| Compound | Case | Functional | Remark | Diffuse scattering fraction 1 - p (0 for specular scattering) | Δρ·d per surface, thick-film limit [μΩ cm nm] | Diffuse scattering cross-section per defect, σ_diff [Å²] | Δ(ρd) at 1 defect/nm², relative to the clean surface [μΩ cm nm] |
|---|---|---|---|---|---|---|---|
| face-centered cubic Cu(111) with one adsorbed F atom in each surface cell | in-plane cell area 89 Å² | r2SCAN + Boltzmann transport | this method missed its lab check | 0.312 | 3.64 | 10.0 | 1.17 |